Simulation summary

Task: estimate the HISS result for a (001)-oriented surface of orthorhombic Ti5TaRu6 (space group Immm, no. 71) (film 19.5 angstroms in thickness).
Answer: density of states within about 0.2 eV of the Fermi level 0.347 states/eV per atom